Calculated properties

formula & symmetry & system & theory & remark & defect formation energy [eV] \\
\hline
Zr4Al2CN & P-3m1 & neutral C-on-N antisite, 32-atom cell, from the pure elements & DFT (PBE) & doubtful: it includes the strain energy of another functional's geometry & 1.5 \\